Simulation summary

rhombohedral Ga₄CdP₄S [R3m, No. 160]
functional: HSE06 with spin-orbit coupling
HSE06+SOC band gap: 2.33 eV
valence-band-edge spin splitting calculated with HSE06: 0.000 meV
linear spin-splitting coefficient at the valence band maximum (HSE06): 0.01 eV Å
Rashba contribution to the spin texture at the valence band edge (HSE06): 0.00 %
conduction-band-edge spin splitting calculated with HSE06: 0.000 meV
linear-in-k spin-splitting parameter of the conduction band edge from HSE06: 0.01 eV Å

rhombohedral Ga₄HgSb₄Te [R3m, No. 160]
functional: HSE06 with spin-orbit coupling
HSE06+SOC band gap: 0.30 eV
valence-band-edge spin splitting calculated with HSE06: 0.000 meV
linear spin-splitting coefficient at the valence band maximum (HSE06): 0.05 eV Å
Rashba contribution to the spin texture at the valence band edge (HSE06): 0.00 %
conduction-band-edge spin splitting calculated with HSE06: 0.000 meV
linear-in-k spin-splitting parameter of the conduction band edge from HSE06: 0.54 eV Å